First-principles data

We ran HSE06 ΔSCF on r²SCAN+rVV10 geometries on a surface Si atom (bonded to 3 Si, and to Si of the adsorbate; 0.4 Å below the adsorbate-free surface's top heavy atom; one of 2 alike) beside intact adsorbed SiH2 on p(2×2) asymmetric-dimer reconstruction of clean Si(100) (surface coverage 0.85 nm⁻²) (remark: its lab check passed, but had no case like this) and found that its Si 2p3/2 XPS peak position on a binding-energy scale zeroed at the adsorbate-free surface's vacuum level and calibrated with one measured line is 104.00 eV and its XPS chemical shift of Si 2p3/2 from the substrate component is -0.29 eV. We ran scalar-relativistic r²SCAN on the Li–Cd pair (neutral atoms, isolated) (lowest-energy electronic state found) and found that its splitting between the two lowest-energy electron configurations found (R = 1.6 Å) is 0.28 eV, its splitting between the two lowest-energy electron configurations found (R = 1.8 Å) is 0.06 eV, its splitting between the two lowest-energy electron configurations found (R = 2 Å) is 0.17 eV, its splitting between the two lowest-energy electron configurations found (R = 2.2 Å) is 0.39 eV, its splitting between the two lowest-energy electron configurations found (R = 2.4 Å) is 0.59 eV and its splitting between the two lowest-energy electron configurations found (R = 2.6 Å) is 0.77 eV. When the reaction AlI3* → Al vacancy + AlI3(g) at a top Al atom (originally bonded to 3 O and 3 F) on fluorinated α-Al₂O₃(0001) with 15.3 F/nm² (1.37 nm² supercell) is calculated with ωB97M-V//r²SCAN+rVV10 (remark: not checked against measurements), the desorption energy (E_des) of the etch product is 1.04 eV. When the reaction Zr-O + NH3 → Zr-NH2 + H-O of one molecule with one Zr-O bond in amorphous ZrO2 (at one 2.03 Å bond picked for a low transition state, with the attacked Zr bonded to 7 O, and the leaving O to 3 Zr at angles of 106° and 110° to the bond) is calculated with r²SCAN+rVV10 (remark: not checked against measurements; a learned potential made the glass; other bonds change too; the search is unsure in glasses with a metal), the relative energy ΔE of the reactant complex (free gas + empty glass = 0) is -0.36 eV. When beryllium-doped Hf₀.₅Zr₀.₅O₂ in the polar Pca2_1 phase, Be on 3.12% of cation sites with compensating V_O on 1.56% of O sites (zero stress, one Zr₁₆Hf₁₅BeO₆₃ SQS supercell, best unconstrained minimum-energy path found for switching 32 f.u.) is calculated with r²SCAN+rVV10, the V_TS per cation is 33.50 Å^3 and the calculated electronic band gap (at the transition state) is 4.37 eV. When a vacancy of O in monoclinic HfO2 (space group P21/c) (on the O site with 4 Hf neighbours at a mean 2.20 Å, net spin 0 μB at charge 0 and 1 μB at charge -1) is calculated with hybrid DFT (HSE06) (remark: from an extrapolated curve; such barriers missed their lab check, and real ones can be far lower), the ΔE_b for electron capture, q = 0 (classical, from potential energy curves along the configuration coordinate) is 0.04 eV and the Marcus barrier height for electron trapping at the defect with charge 0 is 0.05 eV. When anatase TiO2 ((101) film at -0.5% biaxial strain, space group C2/m, the ideal anatase cell's axes, single domain at 0 K and fixed strain) is calculated with DFT (LDA) (remark: the same calculation in r2SCAN+rVV10 missed its lab check), the large-signal out-of-plane permittivity over ±1 MV/cm is 52.1, the P(1 MV/cm) − P(0) along the film normal is 4.53 μC cm⁻² and the dielectric energy storage density under a field of 1 MV/cm perpendicular to the film is 2.26 J/cm³. We ran HSE06-D3(BJ)//r²SCAN+rVV10 on the reaction Cl* + H* → HCl(g) (recombinative desorption) at the two atoms of one dimer (Si-Cl and Si-H) on otherwise clean (2×1)-Si(001) with a lone Ga atom right below the active site (2.36 nm² supercell) (remark: r2SCAN+rVV10 missed its lab check on barriers; a lower path may exist; no saddle was found) and found that its forward activation energy is 2.76 eV. We ran transition-state theory on rev-vdW-DF2//r²SCAN+rVV10 on the reaction SiH2Cl2(g) → SiH2Cl* + Cl* (dissociative adsorption; SiH2Cl goes to the As atom and Cl to the Si atom) at the two atoms of one dimer (bare Si and bare As) on otherwise H-covered Si(001)-2×1 (2.36 nm² cell) (remark: r2SCAN+rVV10 missed its lab check on barriers; a barrierless path may exist; a lower path may exist) and found that its log10 r (r in s⁻¹ per free site), from the gas phase at 1 Torr and 400 °C is -1.8, its log10 r (r in s⁻¹ per free site), from the gas phase at 1 Torr and 600 °C is -1.0, its log10 r (r in s⁻¹ per free site), from the gas phase at 1 Torr and 800 °C is -0.5, its log10 r (r in s⁻¹ per free site), from the gas phase at 1 Torr and 1000 °C is -0.1, its log10 of the rate constant in s⁻¹ from the adsorbed state at 400 °C is 7.3 and its log10 of the rate constant in s⁻¹ from the adsorbed state at 600 °C is 8.3. We ran HSE06-D3(BJ)//r²SCAN+rVV10 on the etch step HF(g) → F (on 1 Ga) + H (on 1 O) (HF splitting its H-F bond, starting over Ga and O) on a-InGaZnO₄ with 6.9 OH/nm² (1.16 nm² supercell) (remark: not checked against measurements; one patch of a glass that a learned potential made; the surface is metastable, as it has a lower form) and found that its ΔE‡ relative to the adsorbed state is 0.40 eV, its apparent activation barrier relative to the separated reactants is -0.39 eV and its reverse activation barrier, E_a,rev is 0.39 eV. We ran r²SCAN+rVV10 on Y in place of Hf at the 180° domain wall on (010) in polar orthorhombic (Pca21) Hf0.5Zr0.5O2 (with the tetragonal pattern kept and the polar layers in register, cations ordered in planes that alternate along c, at +1% biaxial strain across the polar axis, charge -1, defect at (0, 0, 0) of the non-polar parent's cell, one defect per 53 Å² of wall, wall moving with oxygen staying in its cation tetrahedron) (remark: not checked against measurements) and found that its energy barrier for moving the defect-free domain wall over the same wall area is 0.187 eV. We ran DFT (r2SCAN) on aluminum incorporated on the boron sublattice (Al_B) in B₂Ti (space group P6/mmm) (element-rich limits at μ_i = μ_i(pure element) or where a vacancy formation energy reaches zero, other compounds neglected) (remark: not checked against measurements; may not be converged with the cell's size) and found that its defect formation energy of dissolved Al, Ti-rich chemical potentials, bulk Al reference is 3.01 eV and its defect formation energy of dissolved Al, B-rich chemical potentials, bulk Al reference is 4.69 eV. We ran r²SCAN+rVV10 on the reaction Cl* + H* → HCl(g) (recombinative desorption; both atoms leave one Ge atom) with both atoms from the first of two neighbouring top atoms that aren't dimerised (GeH-Cl and GeH-H) on otherwise H-covered Ge/Si(001)-(2×1) with 1 ML Ge (2.36 nm² supercell) and found that its d(H–Cl) at the TS (bond formed) is 1.57 Å, its transition-state interatomic distance of the Ge–H bond broken in the reaction is 1.70 Å, its transition-state interatomic distance of the Ge–Cl bond broken in the reaction is 2.70 Å and its minimum possible magnitude of the imaginary frequency at the saddle point is 651 cm-1. When the bcc Mo(110) / FeB-type HfSi(010) junction (layers listed bottom to top, 10:2 commensurate supercell, up to 2.8% strain, close-packed directions misaligned by 4° between successive crystals) is calculated with LAK + Landauer transport (remark: the same calculation in r2SCAN missed its lab check on sharp joins of pure metals; an idealized interface; may not be converged; a lower structure may exist), the area-specific resistance is 6.16 fΩ m², the electron reflection coefficient R (mean), bottom Mo side incidence is 89.3 %, the mean R for electrons entering the interface from the upper HfSi is 54.9 % and the areal Landauer conductance is 0.1171 ×10¹⁵ S/m². When lone magnesium atom on a free-standing one-layer 1T-SnS₂ membrane with two S vacancies, one in each face and as near each other as possible is calculated with rev-vdW-DF2 on r²SCAN+rVV10 geometries (remark: not checked against measurements; may not be converged; a trap on the path costs more to leave), the activation energy for penetration of the sheet from the site where it lands is 1.09 eV. When the dissociation of adsorbed TiNCl₂ into adsorbed TiCl₂ and adsorbed N on the N/Ti-terminated (100) surface of TiN is calculated with harmonic transition-state theory on rev-vdW-DF2 (remark: this method missed its lab check on barriers), the log10 of the forward rate constant in s⁻¹ at 200 °C is -17.1, the log10 of the forward rate constant in s⁻¹ at 300 °C is -11.8, the log10 of the forward rate constant in s⁻¹ at 400 °C is -8.2 and the log10 of the backward rate constant in site⁻¹ s⁻¹ at 300 °C and unit coverages is 11.3.